## Sb2NbVO10 [Pm, #6]
DFT-PBEsol results
mean distance from Sb to its 5 nearest neighbours: 1.948 Å